{"formula": "tetragonal Ta8Co", "sg": "I4/mmm", "case": "-3% biaxial strain in the (001) plane, other dimensions held", "xc": "r2SCAN+rVV10", "electronic DOS in a window of about ±0.2 eV centered on the Fermi energy [states/eV per atom]": 0.726, "strain energy [meV/atom]": 48.90, "⟨σ_∥⟩ (tension positive) [GPa]": -16.55}
{"formula": "CdZn3SnO6", "sg": "R3m", "case": "+4.5% shear strain between [1-100] and [0001]", "xc": "SevenNet-0 (machine-learned potential)", "strain energy [meV/atom]": 2.589, "shear stress [GPa]": 1.401}